Simulation summary

When orthorhombic F₆HgPb₂ (#64) is calculated with G₀W₀@r²SCAN, the minimum direct G0W0 band gap (r2SCAN starting point) is 5.64 eV and the r2SCAN-based G0W0 direct–fundamental gap difference is 0.51 eV.
When monoclinic F₇LaNb (#14) is calculated with r²SCAN+rVV10, the D_calc is 5.09 g/cc and the E_coh is 5.67 eV atom⁻¹.
When orthorhombic B₃CrFe₃ (#62) is calculated with DFT-r2SCAN, the bulk modulus B is 237 GPa.
We ran r²SCAN+rVV10 on monoclinic O₂TeZn₃ (#6) and found that its net spin moment is 0.00 μB per atom.
When hexagonal NY₃ (#194) is calculated with DFT-r2SCAN, the max. atomic moment is 0.37 μB, the saturation magnetic polarisation Js is 0.00 T, the spin polarization ratio at the Fermi energy (absolute value) is 0.00 % and the ferromagnetic stabilization energy relative to the lowest competing magnetic order is -8.5 meV per magnetic atom.
When orthorhombic AsBiMn₂ (#62) is calculated with DFT-r2SCAN, the D_calc is 7.82 g/cc, the ΔE vs. competing phases is 88 meV per atom, the E_coh is 3.09 eV atom⁻¹ and the electronic density of states at the Fermi level N(EF) is 0.41 per eV per atom.
When orthorhombic Ba₂N₈Si₅ (#31) is calculated with diffusion Monte Carlo on cohesion (with LDA's fixed nodes), the E_coh (DMC) is 5.77 eV atom⁻¹.
We ran r²SCAN+rVV10 on orthorhombic BrO₆P₂Pm (#57) and found that its enthalpy of formation is -2.62 eV atom⁻¹.